Computed values

formula	space group	method	result
monoclinic Li4PtIrO6	C2, no. 5	r2SCAN shifted to the HSE06 gap	refractive index at 589 nm (along b) 0.94; refractive index at 589 nm (at 32° from a) 2.14; refractive index at 589 nm (at 52° from c) 2.55
tetragonal Si5H8Cl4	I-4, no. 82	r2SCAN+rVV10 shifted to the HSE06 gap	refractive index at 589 nm (across c) 1.92; refractive index at 589 nm (along c) 1.86
C16H15NO	P1	r2SCAN+rVV10 shifted to the HSE06 gap	refractive index at 589 nm (at 3° from a) 1.69; refractive index at 589 nm (at 4° from c) 1.83; refractive index at 589 nm (nearly perpendicular to the ac plane) 1.91
tetragonal Sr2BiH	P4/nmm, no. 129	r2SCAN+rVV10 shifted to the HSE06 gap	refractive index at 589 nm (across c) 3.53; refractive index at 589 nm (along c) 3.51
KBiSnI6	P312	r2SCAN+rVV10 shifted to the HSE06 gap	refractive index at 589 nm (across c) 2.56; refractive index at 589 nm (along c) 2.50
monoclinic ZnInGaTe2Se2	C2, no. 5	r2SCAN+rVV10 shifted to the HSE06 gap	refractive index at 589 nm (at 22° from a) 3.16; refractive index at 589 nm (along b) 3.16; refractive index at 589 nm (at 65° from c) 3.25
trigonal KLi2LaSb2	P-3m1, no. 164	r2SCAN+rVV10 shifted to the HSE06 gap	refractive index at 589 nm (across c) 5.44; refractive index at 589 nm (along c) 3.11
Ba2Hf3O8	C2/m	r2SCAN shifted to the HSE06 gap	refractive index at 589 nm (along a) 1.88; refractive index at 589 nm (perpendicular to the ab plane) 1.93; refractive index at 589 nm (along b) 1.94
tetragonal K2YbI4	I4/mmm, no. 139	r2SCAN shifted to the HSE06 gap + SOC	refractive index at 589 nm (across c) 1.84; refractive index at 589 nm (along c) 1.77
monoclinic BaPdPuS3	P21/m, no. 11	r2SCAN shifted to the HSE06 gap	refractive index at 589 nm (along b) 1.67; refractive index at 589 nm (along a) 2.48; refractive index at 589 nm (perpendicular to the ab plane) 2.68
monoclinic KCoIrSe3	P21/m, no. 11	r2SCAN shifted to the HSE06 gap	refractive index at 589 nm (at 21° from a) 2.70; refractive index at 589 nm (at 21° from b) 3.33; refractive index at 589 nm (at 47° from c) 3.67
monoclinic PdV2O6	C2/c, no. 15	r2SCAN shifted to the HSE06 gap	refractive index at 589 nm (perpendicular to the ab plane) 2.26; refractive index at 589 nm (along b) 2.67; refractive index at 589 nm (along a) 2.80
monoclinic AgBiSnSe3	P21/m, no. 11	r2SCAN+rVV10 shifted to the HSE06 gap	refractive index at 589 nm (at 32° from c) 4.50; refractive index at 589 nm (at 21° from a) 6.03; refractive index at 589 nm (along b) 6.25
monoclinic C16H13Cl2N3S	C2/c, no. 15	r2SCAN+rVV10 shifted to the HSE06 gap	refractive index at 589 nm (at 29° from a) 1.60; refractive index at 589 nm (at 31° from c) 2.11; refractive index at 589 nm (along b) 2.40
tetragonal Cs2EuI2Cl2	I4/mmm, no. 139	r2SCAN+rVV10 shifted to the HSE06 gap	refractive index at 589 nm (across c) 1.71; refractive index at 589 nm (along c) 1.73
K4Zn2SnGe	Amm2	r2SCAN shifted to the HSE06 gap	refractive index at 589 nm (along a) 5.01; refractive index at 589 nm (along b) 3.49; refractive index at 589 nm (along c) 4.75